Computed values

Q: What does r2SCAN with half a core hole give for an O atom (neighbours Zn at 1.88 Å (which has 3 O), In at 2.12 Å (5 O), In at 2.19 Å (5 O); 2.44 Å from the defect) at an O vacancy (charge +2; the missing O was bonded to 1 In and 3 Zn; nearest metals In at 2.1 Å, Zn at 2.3 Å, Zn at 2.5 Å, Zn at 2.8 Å and Ga at 3.4 Å) in amorphous In-Ga-Zn oxide (In:Ga:Zn = 1:1:2) (1 eV broadening, energy scale calibrated to ZnO's measured peak) (remark: such values missed their lab check; a learned potential made the glass)?
A: The onset of the O K-edge absorption (where the cross-section reaches 0.25 Mb) is 530.92 eV, the centroid of the O K-edge absorption (over 528 to 548 eV) is 538.28 eV, the peak energy of the O K-edge absorption (1st of 3 peaks) is 532.5 eV, the peak energy of the O K-edge absorption (2nd of 3 peaks) is 536.3 eV and the peak energy of the O K-edge absorption (3rd of 3 peaks) is 540.4 eV.

Task: estimate the r2SCAN with a full core hole result for an O atom (neighbours Ga at 1.83 Å (which has 4 O), Ga at 1.87 Å (4 O), Ga at 1.89 Å (4 O)) in amorphous indium gallium oxide with an atomic In:Ga ratio of 1:5 (defect-free quenched configuration #4, spectral broadening 1 eV, measured ZnO peak used as the energy calibration standard) (remark: such values missed their lab check; a learned potential made the glass).
Answer: onset of the O K-edge absorption (where the cross-section reaches 0.25 Mb) 533.15 eV, centroid of the O K-edge absorption (over 528 to 548 eV) 539.03 eV, peak energy of the O K-edge absorption (1st of 4 peaks) 535.2 eV, peak energy of the O K-edge absorption (2nd of 4 peaks) 538.6 eV, peak energy of the O K-edge absorption (3rd of 4 peaks) 543.6 eV and peak energy of the O K-edge absorption (4th of 4 peaks) 545.9 eV

Task: estimate the LAK with a full core hole on r2SCAN geometries result for an O atom (neighbours Zn at 1.93 Å (which has 4 O), Zn at 1.96 Å (4 O), Zn at 1.99 Å (5 O), Zn at 2.10 Å (5 O)) in amorphous gallium zinc oxide with an atomic Ga:Zn ratio of 1:5 (defect-free quenched configuration #3, spectral broadening 1 eV, measured ZnO peak used as the energy calibration standard) (remark: such values missed their lab check; a learned potential made the glass).
Answer: onset of the O K-edge absorption (where the cross-section reaches 0.25 Mb) 531.87 eV, centroid of the O K-edge absorption (over 528 to 548 eV) 538.69 eV, peak energy of the O K-edge absorption (1st of 4 peaks) 534.7 eV, peak energy of the O K-edge absorption (2nd of 4 peaks) 537.7 eV, peak energy of the O K-edge absorption (3rd of 4 peaks) 540.1 eV and peak energy of the O K-edge absorption (4th of 4 peaks) 546.6 eV

Q: What does LAK with a full core hole on r2SCAN geometries give for an O atom (neighbours Ga at 1.82 Å (which has 4 O), Ga at 1.87 Å (4 O), In at 2.15 Å (5 O)) in amorphous In-Ga-Zn oxide (In:Ga:Zn = 1:3:2) (defect-free, quenched sample 7, 1 eV broadening, energy scale calibrated to ZnO's measured peak) (remark: such values missed their lab check; a learned potential made the glass)?
A: The onset of the O K-edge absorption (where the cross-section reaches 0.25 Mb) is 532.46 eV, the centroid of the O K-edge absorption (over 528 to 548 eV) is 538.78 eV, the peak energy of the O K-edge absorption (1st of 3 peaks) is 533.9 eV, the peak energy of the O K-edge absorption (2nd of 3 peaks) is 538.0 eV and the peak energy of the O K-edge absorption (3rd of 3 peaks) is 546.8 eV.

Q: What does LAK with a full core hole on r2SCAN geometries give for an O atom (neighbours Ga at 1.76 Å (which has 4 O), Ga at 1.77 Å (4 O)) in amorphous indium gallium oxide with an atomic In:Ga ratio of 1:2 (defect-free quenched configuration #7, spectral broadening 1 eV, measured ZnO peak used as the energy calibration standard) (remark: such values missed their lab check; a learned potential made the glass)?
A: The onset of the O K-edge absorption (where the cross-section reaches 0.25 Mb) is 531.72 eV, the centroid of the O K-edge absorption (over 528 to 548 eV) is 538.42 eV, the peak energy of the O K-edge absorption (1st of 4 peaks) is 535.4 eV, the peak energy of the O K-edge absorption (2nd of 4 peaks) is 539.8 eV, the peak energy of the O K-edge absorption (3rd of 4 peaks) is 541.3 eV and the peak energy of the O K-edge absorption (4th of 4 peaks) is 544.0 eV.

Q: What does r2SCAN with a full core hole give for an O atom (neighbours Ga at 1.84 Å (which has 4 O), Zn at 2.07 Å (5 O), In at 2.14 Å (5 O)) in amorphous In-Ga-Zn oxide (In:Ga:Zn = 10:1:1) (defect-free, quenched sample 5, 1 eV broadening, energy scale calibrated to ZnO's measured peak) (remark: such values missed their lab check; a learned potential made the glass)?
A: The onset of the O K-edge absorption (where the cross-section reaches 0.25 Mb) is 531.81 eV, the centroid of the O K-edge absorption (over 528 to 548 eV) is 538.42 eV, the peak energy of the O K-edge absorption (1st of 3 peaks) is 534.6 eV, the peak energy of the O K-edge absorption (2nd of 3 peaks) is 537.1 eV and the peak energy of the O K-edge absorption (3rd of 3 peaks) is 544.6 eV.

Task: estimate the r2SCAN with half a core hole result for an O atom (neighbours In at 2.10 Å (which has 5 O), In at 2.14 Å (5 O), In at 2.18 Å (5 O); 2.86 Å from the defect) at an O vacancy (charge +2; the missing O was bonded to 4 In; nearest metals In at 2.2 Å, In at 2.4 Å, In at 2.7 Å, In at 2.7 Å and In at 3.3 Å) in amorphous indium gallium oxide with an atomic In:Ga ratio of 3:1 (1 eV broadening applied, energy calibrant: measured ZnO peak) (remark: such values missed their lab check; a learned potential made the glass; includes a lasting rearrangement of the glass).
Answer: onset of the O K-edge absorption (where the cross-section reaches 0.25 Mb) 530.55 eV, centroid of the O K-edge absorption (over 528 to 548 eV) 538.05 eV, peak energy of the O K-edge absorption (1st of 2 peaks) 532.4 eV and peak energy of the O K-edge absorption (2nd of 2 peaks) 539.5 eV

Task: estimate the r2SCAN with half a core hole result for an O atom (neighbours Ga at 1.86 Å (which has 4 O), Zn at 1.97 Å (4 O), Zn at 2.01 Å (4 O), Zn at 2.34 Å (4 O); 1.54 Å from the defect) at an O vacancy (charge +2; the missing O was bonded to 2 Ga and 2 Zn; nearest metals Zn at 1.6 Å, Zn at 2.1 Å, Ga at 2.4 Å, Ga at 2.9 Å and Zn at 3.1 Å) in amorphous gallium zinc oxide with an atomic Ga:Zn ratio of 1:2 (1 eV broadening applied, energy calibrant: measured ZnO peak) (remark: such values missed their lab check; a learned potential made the glass; includes a lasting rearrangement of the glass).
Answer: onset of the O K-edge absorption (where the cross-section reaches 0.25 Mb) 532.31 eV, centroid of the O K-edge absorption (over 528 to 548 eV) 538.75 eV, peak energy of the O K-edge absorption (1st of 3 peaks) 534.5 eV, peak energy of the O K-edge absorption (2nd of 3 peaks) 537.5 eV and peak energy of the O K-edge absorption (3rd of 3 peaks) 541.9 eV